Computed values

We ran PBEsol on HSE06 geometries on a defect pair of a Si-site vacancy and C incorporated on the Si sublattice in β-Si3N4 (No. 176) (charge 0, spin 1, about C1 symmetry, nucleus: N with 2 Si at 1.70 to 1.72 Å, with the most spin) (remark: the ground state is unsure) and found that its isotropic ¹⁴N hfcc is 15.4 MHz, its ¹⁴N anisotropic hyperfine constant b (A∥ = a + 2b) is 13.2 MHz, its ¹⁴N nuclear quadrupole coupling constant is 2.67 MHz and its spin-up minus spin-down electron count in the atom's Voronoi cell is 0.578 electrons.